Calculated properties

| Compound | System | Theory | Remark | Result |
|---|---|---|---|---|
| combined attack of HF and H3O⁺ on Ge(OH)3-OH with Ge–O bond breaking in aqueous medium | microsolvated by 3 additional H2O, c(preassociated etchant) = 1 mol/L, associative path | ωB97M-V/SMD//B3LYP-D4 | this method missed its lab check | complexation free energy at 25 °C (reactant complex minus separated reactants) 25.9 kJ/mol; Gibbs free energy of the first transition state (Ge-F bond formation and H transfer) relative to the separated reactants at 25 °C 36.4 kJ/mol; G_rel of the 1st intermediate (adduct, T = 25 °C, referenced to separated reactants) 28.6 kJ/mol; ΔG(separated reactants → adduct Int2) at 25 °C 6.9 kJ/mol; ΔG(separated reactants → adduct IM3) at 25 °C -2.4 kJ/mol; ΔG(separated reactants → Ge-O cleavage TS3) at 25 °C 14.1 kJ/mol |
| the reaction BBB* → B2* + B* on Al-terminated RuAl(100) | - | RPBE//rev-vdW-DF2 | not checked against measurements | Δ_rE for separately adsorbed species 1.81 eV |